[harmonic transition-state theory on RPBE//rev-vdW-DF2] the reaction Al(CH3)3F* → Al(CH3)3* + F* on Mo(321) (remark: a bond is so stretched that an adsorbate may be little more than its pieces; only an estimate, as no saddle converged): log10 of the forward rate constant in s⁻¹ (200 °C) = 10.0, log10 of the forward rate constant in s⁻¹ (300 °C) = 10.6, log10 of the forward rate constant in s⁻¹ (400 °C) = 11.0
[PBEsol + Landauer transport] P at the Σ9 symmetric tilt GB in fcc Ir with boundary plane (221) and tilt axis [1-10], interstitial, 4.51 solute atoms per nm² (remark: the same calculation in r2SCAN missed its lab check on pure metals' clean boundaries; may not be converged): specific resistance added to the clean boundary's = 0.059 fΩ m², specific resistance = 0.669 fΩ m², mean electron reflection probability = 56.9 %, Landauer conductance per area = 0.8507 ×10¹⁵ S/m²
[r2SCAN+rVV10] layered hexagonal (held flat) AlN with Mg on 16.7% of the cation sites and Ta on 8.33% of the cation sites, stress-free, one quasi-random Al36Mg8Ta4N48 cell: effective coordination number of N = 4.6, mean bond length of N = 1.979 Å
[harmonic transition-state theory on r2SCAN+rVV10//rev-vdW-DF2] CH₃CH(CH₃)NCHCHNH* → CH₃CH(CH₃)NCHCHN* + H* on Ni/Si-terminated NiSi(111) (remark: the same calculation in rev-vdW-DF2 missed its lab check on barriers): log10 of the backward rate constant in s⁻¹ (300 °C, per site at unit coverages) = 2.9, log10 of the reaction probability per collision from the gas (300 °C) = 0.0
[r2SCAN] amorphous InGaZnO4 of low density (5.53 g/cm³), O atom (bonded to 2 In and 2 Zn at 1.93 to 2.37 Å), defect-free, quenched sample 5 (remark: such values missed their lab check; a learned potential made the glass): quadrupole coupling C_Q of ¹⁷O = 3.02 MHz, field-gradient asymmetry η = 0.80
[r2SCAN] NiAl (Pm-3m), dissolved Ag, rich limits set by the pure elements or spontaneous vacancies, ignoring other compounds (remark: this method missed its lab check): equilibrium activation energy of diffusion by Al vacancies, from its most stable site (Ni-rich) = 3.00 eV, equilibrium activation energy of diffusion by Al vacancies, from its most stable site (Al-rich) = 4.95 eV
[r2SCAN + a Boltzmann size-effect model] S-phase Al₂CuMg, (101) top surface, current along [10-1], single crystal with fully diffuse surfaces (remark: not checked against measurements; its bulk resistivity comes from a calculation that missed its lab check): square-wire resistivity at 295 K (5 nm wide) = 25.9 μΩ cm, square-wire resistivity at 295 K (10 nm wide) = 15.7 μΩ cm, square-wire resistivity at 295 K (20 nm wide) = 10.4 μΩ cm
[r2SCAN+rVV10] pristine copper (111) substrate, Cl atom (in ClSi; bonded to Si) of reacted SiCl2 (split into ClSi (on Cu) and Cl (on Cu)), coverage 1.14 per nm² (remark: other products may be lower): bond length Cl-Si = 2.04 Å, height above the adsorbate-free surface's top heavy atom = 3.7 Å